DFT results

Formula & Space group & Theory & Mean distance d_avg of the 8 nearest atoms from the Cs site [Å] \\
\hline
CsCN5O2 & Cc & HSE06 hybrid DFT & 3.300 \\